Simulation summary

Crystal & Theory & Ideal work of separation [J/m2] & Minimum distance across the interface d_min [angstrom] & Interface dipole (ID) [eV] \\
\hline
Fm-3m CaO(100) on Pnma Sr3SiO(001) & r²SCAN+rVV10 & 0.482 & 2.54 & -0.679 \\